Simulation summary

compound	space group	case	theory	remark	result
NbAu2	P6/mmm, No. 191	substitutional Pt on the Au site (Pt_Au), 8.33% Pt	hybrid DFT (HSE06)	-	density of states within about 0.4 eV of the Fermi level 0.244 states/eV per atom
AgAlSiTe4	I-4	neutral Al-on-Si antisite, 35-atom cell, from the pure elements	optB88-vdW	doubtful: it includes the strain energy of another functional's geometry	formation energy -0.68 eV